First-principles data

crystal	system	method	d_min(Bi-Bi) in the cluster [Å]	shortest interatomic distance to H in the surface [Å]	Bader net charge on the supported cluster (positive = electron-deficient) [e]	Σm_Hirshfeld over the cluster atoms (spin only) [μ_B]	binding energy of the cluster to the surface, relative to the free cluster in the same frozen geometry (positive if bound) [eV]
Bi 3-atom cluster on dimerized Si(100)-(2×1) carrying a single H on every dimer atom	energetically preferred flat adsorption geometry	r²SCAN+rVV10	2.84	2.89	0.09	0.9	0.41